Simulation summary

When RaCr(PO4)2 [C2/m] is calculated with r²SCAN+U, the effective mass of electrons along the crystallographic a axis is 0.50 m_e and the electron effective mass along the b axis is 4.5 m_e.
When RbNpSnTe3 [P2_1/m] is calculated with r²SCAN+rVV10, the electron effective mass along the b axis is 0.14 m_e, the effective mass of electrons along the crystallographic a axis is 0.77 m_e and the effective mass of electrons along the ab-plane normal is 8.6 m_e.
When Na3Sc2IrO6 [C2/m] is calculated with DFT (r2SCAN), the effective mass of electrons at an angle of 18° to the normal of the (100) plane is 2.0 m_e, the electron effective mass along the b axis is 3.8 m_e and the electron effective mass at 18° from the c axis is 4.0 m_e.
We ran r²SCAN+rVV10 on C6H8Br2O2S [P-1] and found that its effective mass of electrons along the crystallographic a axis is 0.37 m_e, its electron effective mass along a direction 25° from [1−1−1] is 17 m_e and its electron effective mass along a direction 6° from [01−1] is 25 m_e.
When Eu2BrClF2 [P4mm] is calculated with DFT (r2SCAN), the conduction-band effective mass parallel to the ab plane is 0.52 m_e and the electron m* (∥ c) is 1.1 m_e.
We ran r²SCAN+rVV10 on Rb3K3PbBr8 [R-3m] and found that its conduction-band effective mass parallel to the ab plane is 0.74 m_e and its electron m* (∥ c) is 1.8 m_e.
We ran r²SCAN+rVV10 on C26H30O10 [P-1] and found that its electron effective mass me* (9° off the b-axis) is 2.4 m_e, its electron effective mass at 9° from c* is 14 m_e and its effective mass of electrons at an angle of 10° to the normal of the (100) plane is 44 m_e.
When Tl2ZnNiF6 [P4/mmm] is calculated with r²SCAN+U, the conduction-band effective mass parallel to the ab plane is 0.83 m_e and the electron m* (∥ c) is 1.3 m_e.